DFT results

optB88-vdW on rev-vdW-DF2 geometries predicts that an ordered monolayer of the amine C8H19N (R-NH2 → RNH2*, R = octyl) on bare monoclinic ZrO2(-111) (remark: this kind of calculation missed its lab check) has a grafting density σ with the lower energy per molecule (tested at 2.25 and 4.51) of 2.25 molecules/nm².